Within DFT (LDA), monoclinic As5 Bi2 Sb1 Te6 [Pm, No. 6] (remark: doubtful: it relaxed to a cell whose proportions differ from the given one's by over 8%) is found to have a theoretical band gap of 0.00 eV.
Within DFT (r2SCAN), the (11-20) surface of CsBiSTe [R3m] (8.7 Å film) is found to have an electron affinity of 2.26 eV.
rhombohedral scandium gold germanide Sc₄Au₃Ge [R3̄m, No. 166] was studied in DFT (r2SCAN) (remark: doubtful: the average over energy may be far from the value at the Fermi level itself, and can even change the other way), where its density of states within about 0.4 eV of the Fermi level equals 0.680 states/eV per atom.
the orthorhombic ordered Mg₀.₂Cd₀.₂Zn₀.₆Te(100) surface [Imm2, No. 44] (film thickness 6.6 Å) was studied in MS0, where its electron affinity equals 3.46 eV.
Within DFT-PBEsol, the (112̄0) face of rhombohedral Au₂AgCuIn intermetallic [R3m, No. 160] (film thickness 5.9 Å) (remark: doubtful) is found to have a density of states within about 0.2 eV of the Fermi level of 0.374 states/eV per atom.
Within DFT-PBEsol, tetragonal ordered Cd₀.₈Zn₀.₂S₀.₈Te₀.₂ [I4̄m2, No. 119] is found to have an elastic Debye temperature of 214.8 K.
Within PET-OMat-S (machine-learned potential), tetragonal As1 Ba1 H1 Mg1 [P4/nmm, No. 129] is found to have a lowest optical phonon at the zone centre (negative if imaginary) of 68.47 cm⁻¹.
Within HISS, MgCd2HgTe4 [R3m] is found to have a theoretical smallest direct gap of 1.382 eV and a hole mass (harmonic mean over directions) of 0.227 m_e.